Computed values

Crystal  Space group  Case  Functional  Remark  Result
monoclinic ZrO2  P21/c  Li on Zr's site, net spin 0 μB at charge -1 and 1 μB at charge -2  r²SCAN  one charge is never the lowest (negative U); this method missed its lab check  (2-/-) thermodynamic transition level above the valence band edge 1.17 eV; (2-/-) thermodynamic transition level below the conduction band edge 2.98 eV
GeSi3  P-4m2  strontium substitutional on germanium, an ordered alloy  r2SCAN with HSE06 band edges  this method missed its lab check  (-/0) thermodynamic transition level above the valence band edge 0.58 eV; (-/0) thermodynamic transition level below the conduction band edge 0.34 eV
4H-silicon carbide  -  gold substitutional on silicon, on the hexagonal site of Si, net spin 2 μB at charge -1 and 1 μB at charge -2  HISS  this method missed its lab check  (2-/-) thermodynamic transition level above the valence band edge 2.43 eV; (2-/-) thermodynamic transition level below the conduction band edge 1.25 eV
HZO  Cmmm  nitrogen at an interstitial site  G₀W₀@r2SCAN + r2SCAN relaxation energies  a lower state may be missing; a charge may not be stable; the host's gap may be too narrow; not converged with the cell's size; not checked against measurements  (-/0) thermodynamic transition level above the valence band edge 2.03 eV
IGZO  P2/m  fluorine-fluorine pair (F_i–F_i), with its cations ordered, in its lowest form at each charge  HSE  not checked against measurements  (2-/0) thermodynamic transition level above the valence band edge 1.99 eV; pressure coefficient of the energy separation from the VBM up to the (0/-2) level -14 meV/GPa; ∂(E_CBM − ε(0/-2))/∂P 37 meV/GPa
HfO2  Pca21  Be on Hf's site  r2SCAN with HSE06 band edges  the host's gap may be too narrow; the carriers probably lie mostly on the host's atoms  (2-/0) thermodynamic transition level above the valence band edge 1.42 eV; (2-/0) thermodynamic transition level below the conduction band edge 4.66 eV
Hf-substitutional W in freestanding ML 1T-HfS2  -  -  r2SCAN+rVV10 + spin-orbit coupling  such values missed their lab check  (+/2+) thermodynamic transition level above the valence band edge -0.05 eV; (+/2+) thermodynamic transition level below the conduction band edge 1.62 eV; (+2/+1) transition level referenced to vacuum -6.70 eV; (0/+) thermodynamic transition level above the valence band edge 0.49 eV; (0/+) thermodynamic transition level below the conduction band edge 1.08 eV; (+1/0) transition level referenced to vacuum -6.16 eV
free-standing 2H-MoS2 monolayer with Sn at the S site  -  -  rev-vdW-DF2  such values missed their lab check  (-/0) thermodynamic transition level above the valence band edge 1.26 eV; (-/0) thermodynamic transition level below the conduction band edge 0.46 eV; (0/-1) transition level referenced to vacuum -4.90 eV; (2-/-) thermodynamic transition level above the valence band edge 2.22 eV; (2-/-) thermodynamic transition level below the conduction band edge -0.49 eV; (-1/-2) transition level referenced to vacuum -3.94 eV
adsorbed Cl atom on suspended monolayer GeS with the puckered, black-phosphorus-like structure  -  -  HSE  such values missed their lab check  (-/+) thermodynamic transition level above the valence band edge 1.08 eV; (-/+) thermodynamic transition level below the conduction band edge 1.38 eV; (+1/-1) transition level referenced to vacuum -4.52 eV
2H-molybdenum diselenide  P63/mmc  titanium substitutional on molybdenum  G₀W₀@r2SCAN + r2SCAN+rVV10 relaxation energies  less sure for a partly filled d or f shell; a lower state may be missing; not converged with the cell's size; not checked against measurements  (-/0) thermodynamic transition level above the valence band edge 0.29 eV
β-silicon nitride  -  bismuth substitutional on silicon  DD-RSH-CAM  spin-orbit coupling matters here, and is left out; a charge may not be stable; an unsure finite-size correction; the carriers may be the host's own; this method missed its lab check  (5-/3-) thermodynamic transition level above the valence band edge 6.61 eV; (5-/3-) thermodynamic transition level below the conduction band edge 0.27 eV
free-standing 1T-PtSe2 monolayer with an Se interstitial inside the layer  -  -  dielectric-dependent range-separated hybrid r2SCAN  the same atoms are lower as another defect; such values missed their lab check  (+/2+) thermodynamic transition level above the valence band edge -0.19 eV; (+/2+) thermodynamic transition level below the conduction band edge 2.67 eV; (+2/+1) transition level referenced to vacuum -6.64 eV; (0/+) thermodynamic transition level above the valence band edge 0.67 eV; (0/+) thermodynamic transition level below the conduction band edge 1.80 eV; (+1/0) transition level referenced to vacuum -5.77 eV
an extra In atom in hydrogenated amorphous silicon, with 10% H  -  mean over cells' lowest sites  PBEsol on r2SCAN geometries  not checked against measurements; a learned potential made the glass; this method may prefer other sites; charge or spin leaves the guest in some cells; inside a band  (+/3+) thermodynamic transition level above the valence band edge -0.29 eV
free-standing 2H-WS2 monolayer with Cr at the W site  -  -  HSE  such values missed their lab check  (0/+) thermodynamic transition level above the valence band edge -0.18 eV; (0/+) thermodynamic transition level below the conduction band edge 2.54 eV; (+1/0) transition level referenced to vacuum -6.30 eV; (-/0) thermodynamic transition level above the valence band edge 1.79 eV; (-/0) thermodynamic transition level below the conduction band edge 0.58 eV; (0/-1) transition level referenced to vacuum -4.33 eV
anosovite-type tantalum(V) nitride  -  zinc at an interstitial site  DD-RSH-CAM + a hydrogenic model with r2SCAN's band mass  a lower state may be missing; this method missed its lab check  (+/2+) thermodynamic transition level above the valence band edge 2.29 eV; (+/2+) thermodynamic transition level below the conduction band edge 0.01 eV; (0/+) thermodynamic transition level above the valence band edge 2.30 eV; (0/+) thermodynamic transition level below the conduction band edge 0.00 eV
indium nitride  -  phosphorus substitutional on indium  r2SCAN with HSE06 band edges + a hydrogenic model with r2SCAN's band mass  an unsure finite-size correction; this method missed its lab check  (+/2+) thermodynamic transition level above the valence band edge 0.66 eV; (+/2+) thermodynamic transition level below the conduction band edge 0.02 eV; (0/+) thermodynamic transition level above the valence band edge 0.67 eV; (0/+) thermodynamic transition level below the conduction band edge 0.01 eV